DFT-PBEsol run on GeSiC2 (space group R3m), at 5 gigapascals finished: volume = 11.2 Å³/atom
DFT-PBEsol run on CaSbO2Cl (space group P21/m) finished: volume = 18.7 Å³/atom
SevenNet-0 (machine-learned potential) run on Gd3Na2InS6 (space group C2/m) finished: volume = 24.6 Å³/atom
DFT-PBEsol run on HfNi6Al (space group P-6m2) finished: volume = 11.8 Å³/atom
r2SCAN-L run on Ca2CdZnSe2S2 (space group C2) finished: volume = 28.1 Å³/atom
MACE-MPA-0 (machine-learned potential) run on Mn3Pb (space group P63/mmc) finished: volume = 15.1 Å³/atom
DFT-PBEsol run on NaZnP (space group P4/nmm) finished: volume = 18.3 Å³/atom
DFT-HSE06 run on Ti3Si (space group I4/mmm) finished: volume = 15.5 Å³/atom